DFT results

| compound | symmetry | functional | largest atomic moment [μB] | magnetisation [T] | lead of parallel spins over the best other order [meV per magnetic atom] |
|---|---|---|---|---|---|
| LiMn2FeO6 | R3 | hybrid DFT (HSE06) | 3.92 | 0.13 | -45 |
| cubic Ba2CoO6Te | #225 | r2SCAN+U | 2.63 | 0.00 | -20 |